DFT results

Within LAK on r²SCAN geometries, an O atom (bonded to 1 In and 2 Ga; 3.02 Å from the defect) (the lower in coupling of 2 such) at interstitial H (charge +1; as a hydroxyl; nearest metals Ga at 2.5 Å, Ga at 2.6 Å, In at 2.6 Å, Ga at 2.9 Å and Zn at 3.1 Å) in InGaZnO4 with an amorphous structure (remark: such values missed their lab check; a learned potential made the glass; the sign means little, as η is near 1) is found to have a ¹⁷O quadrupole coupling C_Q (eQV_zz/h) of -4.22 MHz.